DFT results

* the gas-phase reaction Ir(CH2CHCHCH2)Cp → Ir(CH2CHCHCH)Cp + H: rev-vdW-DF2//PBE0-D3(BJ) (remark: not checked against measurements) ΔrH(298 K) 402.6 kJ/mol
* aqueous cleavage of the Ge-Ge bond of GeH3-GeH3 (a cluster model of germanium) by OH⁻, 3 further explicit waters, etchant at 1 mol/L, direct path with no adduct: ωB97M-V/SMD//B3LYP-D4 (remark: this method missed its lab check; ωB97M-V's barriers for Ge and SiGe are far above those from measured etch rates) activation free energy at 25 °C (largest rise from the reactants or any earlier minimum) 104.8 kJ/mol, log10(k_Eyring/s⁻¹) per bond at 25 °C with 1 mol/L etchant -5.6, log k2 (Eyring, per bond, k2 in M⁻¹ s⁻¹, 25 °C, infinite dilution) -5.6
* gaseous Co(O2CH)2⁺, cation of: bis(formato)cobalt: ωB97M-V//ωB97X-D3(BJ) spin multiplicity of the ground state 3
* SiOCH, modeled as methylated amorphous SiO2 with 2.8 Si-CH3 and 1.4 OH per nm², reaction O-H* + Ru(EtCp)2 → O-Ru(EtCp)* + EtCpH (Ru(EtCp)2 = bis(ethylcyclopentadienyl)ruthenium) at a full inhibitor layer of bis(dimethylamino)dimethylsilane (bound by SiMe2(NMe2)2 + H* → SiC4H12N* + C2H7N; 0.7 per nm²), 1.45 nm² cell, gas at 10 Pa: transition-state theory on r²SCAN+rVV10 (remark: not checked against measurements; an unconfirmed saddle; one patch of a glass that a learned potential made; the slab may have a lower form; with estimated vibrations) log₁₀ of the net reaction rate per surface site (s⁻¹) at 150 °C, side reactions ignored -23.9, log₁₀ of the net reaction rate per surface site (s⁻¹) at 250 °C, side reactions ignored -18.6, log₁₀ of the net reaction rate per surface site (s⁻¹) at 350 °C, side reactions ignored -15.0
* an isolated pair of neutral Co and Te atoms, lowest electronic state found, spin-unrestricted: scalar-relativistic r²SCAN twice the total spin projection (2S_z) at 1.4 Å 3, twice the total spin projection (2S_z) at 1.5 Å 3, twice the total spin projection (2S_z) at 1.6 Å 3, twice the total spin projection (2S_z) at 1.8 Å 3, twice the total spin projection (2S_z) at 2 Å 3, twice the total spin projection (2S_z) at 2.2 Å 3
* amorphous indium-gallium oxide (3:1 In:Ga), Ga atom (bonded to 4 O at 1.83 to 1.86 Å), defect-free, quenched sample 3: r²SCAN with semicore states (remark: such values missed their lab check; a learned potential made the glass) ⁷¹Ga C_Q -15.4 MHz
* gaseous HfClBr, name: bromochlorohafnium: ωB97M-V//ωB97X-D3(BJ) contribution of hafnium 5d atomic orbitals to the molecular orbital holding the excess electron in the relaxed anion 89 %, contribution of hafnium 6s atomic orbitals to the molecular orbital holding the excess electron in the relaxed anion 4 %, proportion of the added electron's orbital lying outside the occupied shells of the free atoms at the optimized anion geometry 6 %, rms radius of the anion orbital holding the extra electron after geometry relaxation 1.5 Å
* Cl/Pd(110) with 7.0 Cl atoms nm⁻² adsorbed on the originally clean surface, removal of one surface atom as Pd(g), 0.86 nm² cell: r²SCAN+rVV10 (remark: not checked against measurements; an upper bound; its electronic state is in doubt; r2SCAN+rVV10's magnetism here may be an artefact) ΔE_removal at the most favorable site found, with any ligands drawn from the surface 4.67 eV
* amorphous In2O3, O atom (bonded to 4 In at 2.13 to 2.50 Å) (the higher in coupling of 2 such), defect-free, quenched sample 1: HSE06 on r²SCAN geometries (remark: such values missed their lab check; a learned potential made the glass) C_Q(¹⁷O) 2.16 MHz
* bare TiSi2(001) in the C54 phase, reaction Hf(NEtMe)4 → Hf(NEtMe)3* + NEtMe* (with further changes of bonds; Hf(NEtMe)4 = tetrakis(ethylmethylamido)hafnium), 1.57 nm² cell: rev-vdW-DF2//r²SCAN+rVV10 (remark: not checked against measurements; its electronic state is in doubt; other bonds change too; the slab has a lower form) ΔEr for forming the adsorbed products from the non-interacting reactants -2.81 eV
* diffusion of the Ni vacancy along the coincidence interface of Si-terminated NiSi2(111) with Ti-terminated TiN(111), matched at 7:12 surface cells, rotated by 10.9°, TiN strained by -2.8% and -2.8%: DFT-PBEsol (remark: the same calculation in r2SCAN missed its lab check; an idealized interface) E_segr vs the same defect in bulk NiSi2 (<0 = bound) -0.37 eV
* gas-phase reaction [AlCl2Br]2 → 2 AlCl2Br: a collision-limit estimate on CCSD(T)//PBE0-D3(BJ) (remark: not checked against measurements) log10 of an upper bound on the high-pressure rate constant in s⁻¹ at 200 °C 5.5, log10 of an upper bound on the high-pressure rate constant in s⁻¹ at 300 °C 7.9, log10 of an upper bound on the high-pressure rate constant in s⁻¹ at 400 °C 9.6